| crystal | case | method | remark | result |
|---|---|---|---|---|
| α-cristobalite SiO2(101) with a single-silanol density of 4.9 nm⁻² | reaction O-Si(SiCl3)Cl2* + H2O → O-SiCl2(OH)* + SiHCl3 (co-reactant's ligand exchange; following O-H* + Si2Cl6 → O-Si(SiCl3)Cl2* + HCl; the grafted Si is bonded to one O of the surface; SiCl3 = trichlorosilyl), simulation box cross-sectional area: 1.63 nm2 | HSE06-D3(BJ)//r²SCAN+rVV10 with a CCSD(T) cluster correction | r2SCAN+rVV10 missed its lab check on barriers; a higher saddle may lie on the way; other bonds change too | Ea (from the adsorbed state) 2.02 eV; ΔE‡ relative to separated reactants 1.35 eV; reverse activation energy relative to the adsorbed products 2.82 eV |
| ZrSiO4 with an amorphous structure | reaction Si-O + NH3 → Si-NH2 + H-O of one molecule with one Si-O bond, attack at Si with 4 O nearest neighbors, breaking a typical 1.64 Å bond to O, which has 1 Si and 2 Zr neighbors and bond angles of 113° and 132° with that bond | PBE0-D3(BJ) on r²SCAN+rVV10 geometries | barely checked against measurements; a learned potential made the glass; other bonds change too; probably about 0.2 eV too low, to judge by coupled cluster on molecules; the search is unsure in glasses with a metal; includes the molecule's move from another atom, where it may react more easily | activation barrier ΔE‡ referenced to the molecule's most stable precursor state at the bond 3.13 eV |
| La2Hf2O7 with an amorphous structure | reaction La-O + NH3 → La-NH2 + H-O of one molecule with one La-O bond, at the bond with the most stable TS found | rev-vdW-DF2 on r²SCAN+rVV10 geometries | barely checked against measurements; a learned potential made the glass; probably about 0.2 eV too low, to judge by coupled cluster on molecules; the search is unsure in glasses with a metal | activation barrier ΔE‡ referenced to the molecule's most stable precursor state at the bond 0.18 eV |
| a-Si2N2O (1.7 NH2 nm⁻², 3.4 OH nm⁻², 3.4 NH nm⁻²) | etch step (*N)(*O)2Si(NH2) + HF(g) + HF(g) → (*N)(*O)SiF(NH2) + *OH + HF(g) (HF breaking the Si-O back bond, with a second HF as the proton's relay), reacting Si: initial d(Si-O) = 1.63, 1.64 Å, d(Si-N) = 1.71, 1.72 Å, 1.63 Å bond broken, 1.18 nm² supercell | r²SCAN+rVV10 | this method missed its lab check on barriers; a higher saddle may lie on the way; its edge-sharing tetrahedra may be unusually reactive; one patch of a glass that a learned potential made; one site of one small amorphous model; the surface is metastable, as it has a lower form | energy barrier from the adsorbed reactants to the transition state 1.18 eV; E(TS) − E(separated reactants) -0.64 eV; reverse activation energy relative to the adsorbed products 0.52 eV |
| Si(100)-(2×1), with one F on each dimer atom | etch step (*Si)SiF3 + Br(g) → *Si• + SiBrF3(g) (Br• breaking the last Si-Si back bond; once the site has reacted with 2 F2), 1.18 nm² cell | HSE06-D3(BJ)//r²SCAN+rVV10 | this method missed its lab check on barriers; a barrierless path may exist; its electronic state is in doubt; semilocal DFT tends to lower or remove radicals' barriers | intrinsic activation energy (relative to the adsorbed reactant) 0.57 eV; reverse activation energy from the adsorbed products 2.59 eV; overall barrier height with desorption, max(Ej − Ei) for state j after state i 0.57 eV |
| chlorine-passivated Si0.5Ge0.5(100)-2×1 surface with a single Cl bonded to every dimer atom | etch step (*Ge)(*Si)GeCl2 + HCl(g) → (*Ge)GeCl3 + *SiH (HCl breaking the Ge-Si back bond; once the site has reacted with 1 HCl), the Ge atom with initial neighbours Cl 2.17 Å, Cl 2.18 Å, Si 2.41 Å, Ge 2.45 Å, cleaving its 2.41 Å bond, 1.22 nm² slab cell | r²SCAN+rVV10 | this method missed its lab check on barriers; a lower path may exist; includes the strain of a crowded layer; one random arrangement of the alloy | energy barrier from the adsorbed reactants to the transition state 1.75 eV; E(TS) − E(separated reactants) 1.54 eV; Ea,rev 1.97 eV; overall activation energy (maximum energy increase from any state to any subsequent state) 1.75 eV |
| Ge(111) with every top Ge atom bearing a single F | etch step (*Ge)3GeF + H2O(g) → (*Ge)3Ge(OH) + HF(g) (H2O replacing F), periodic surface cell, 1.25 nm² in area | HSE06-D3(BJ)//r²SCAN+rVV10 | r2SCAN+rVV10 missed its lab check on barriers | intrinsic activation energy (relative to the adsorbed reactant) 0.68 eV; energy of the transition state relative to the isolated reactants 0.23 eV; reverse activation energy from the adsorbed products 0.48 eV; overall barrier height with desorption, max(Ej − Ei) for state j after state i 0.68 eV |
| H-terminated InN(0001)-(2×2) with N adatoms | reaction NH2(g) + H* → NH3(g) (abstraction by a radical) at a surface N adatom, slab model with a 1.30 nm² lateral cell | RPBE//r²SCAN+rVV10 | r2SCAN+rVV10 missed its lab check on barriers; the surface has already gained unpaired spins | activation barrier from the adsorbed state 0.41 eV; overall kinetic barrier for reaction and desorption (largest cumulative climb between any state and a later one) 0.63 eV |
| β-Si3N4(0001) with 6.0 NH2 and 6.0 NH per nm² | etch step (*N)2(*NH)SiF + HF(g) + HF(g) → (*N)(*NH)SiF2 + *NH + HF(g) (HF breaking the Si-N back bond (to *N), with a second HF as the proton's relay), 1.50 nm² cell | ωB97M-V//r²SCAN+rVV10 with a CCSD(T) cluster correction | r2SCAN+rVV10 missed its lab check on barriers; a barrierless path may exist; a higher saddle may lie on the way; the saddle covers only part of the step | intrinsic activation energy (relative to the adsorbed reactant) 1.46 eV; energy of the transition state relative to the isolated reactants 0.10 eV; reverse activation energy from the adsorbed products 0.26 eV |
| otherwise clean Si(001)-2×1 with one C atom occupying the closest equivalent top site that is not bonded to the site | reaction SiH3* → SiH2* + H* (decomposition of an adsorbed fragment; the group's H moves to a surface Si atom that is three or more bonds from its site) at the two atoms of one dimer (Si-SiH3 and Si-H), slab model with a 2.36 nm² lateral cell | rev-vdW-DF2//r²SCAN+rVV10 | r2SCAN+rVV10 missed its lab check on barriers; a bare dimer is flat rather than buckled in some state; a lower path may exist; a spin crossing wasn't calculated; a structure isn't fully relaxed; its electronic state is in doubt | reaction barrier 1.04 eV; Ea,rev 0.30 eV |
| La2Si2O7 with an amorphous structure | reaction Si-O + NH3 → Si-NH2 + H-O of one molecule with one Si-O bond, 2 typical bonds, averaged | r²SCAN on r²SCAN+rVV10 geometries | barely checked against measurements; a learned potential made the glass; probably about 0.2 eV too low, to judge by coupled cluster on molecules; the search is unsure in glasses with a metal; at some sites the attacked bond doesn't fully break; a higher saddle may lie on the way; includes the molecule's move from another atom, where it may react more easily | activation barrier ΔE‡ referenced to the molecule's most stable precursor state at the bond 1.84 eV |
| diamond(111), with one F on each top C atom | etch step (*C)3CF + HF(g) → (*C)2CF2 + *CH (HF breaking the C-C back bond), 0.88 nm² cell | HSE06-D3(BJ)//r²SCAN+rVV10 | r2SCAN+rVV10 missed its lab check on barriers | energy barrier from the adsorbed reactants to the transition state 10.35 eV; E(TS) − E(separated reactants) 10.28 eV; Ea,rev 2.09 eV; overall activation energy (maximum energy increase from any state to any subsequent state) 10.35 eV |